GGA-PBEsol predicts that A15 triniobium aluminide (remark: not checked against measurements; the phonons aren't converged; the lattice has imaginary phonons at 295 K in one or more functionals) has a ρλ at constant λ of 7.62 ×10⁻¹⁶ Ω m².

r²SCAN + SOC predicts that HP-LaPdSn (r2SCAN structure) has a (ρ₀λ)_a, constant mean free path of 75.4 ×10⁻¹⁶ Ω m², a ρλ along the c axis at constant λ of 25.6 ×10⁻¹⁶ Ω m² and a ρλ (constant λ, from direction-averaged σ) of 45.7 ×10⁻¹⁶ Ω m².